Calculated properties

[r2SCAN] amorphous In-Ga-Zn-O (In:Ga:Zn = 1:4:1), Ga atom (bonded to 4 O; 3.01 Å from the defect) at an O vacancy holding one H (charge -1; as H on metal; the missing O was bonded to 1 In, 1 Ga and 2 Zn; nearest metals Zn at 1.9 Å, Zn at 2.0 Å, Ga at 2.2 Å, In at 2.2 Å and Ga at 3.4 Å) (remark: such values missed their lab check; a learned potential made the glass; metals trap two of the electrons, and in HSE06 such forms are almost never as stable as charge +1; includes a lasting rearrangement of the glass): ⁷¹Ga quadrupolar coupling constant C_Q = 9.7 MHz, quadrupole asymmetry parameter η = 0.56